GFN1-xTB (tight binding) gives Sn$_6$O [P$\bar{3}$1m] (remark: doubtful: it relaxed to a cell whose proportions differ from the given one's by over 8%; without LO-TO splitting) a highest optical phonon frequency at Γ of 355 cm⁻¹.
rSCAN gives niobium oxytrichloride [P4$_2$/mnm] (external pressure of 1.5 GPa) an average electron effective mass of 1.03 m₀.
r2SCAN meta-GGA gives CoRu [P2$_1$/m] (using the CoFe cell parameters) (remark: doubtful: a control may not isolate what it is meant to, or may not be quite as described) a N(E) within ~0.2 eV of E$_F$ of 1.000 states/eV per atom.
PBE+U gives Fe$_2$Ti$_2$O$_7$ [C2/m] a volume per atom of 12.6 Å^3/atom.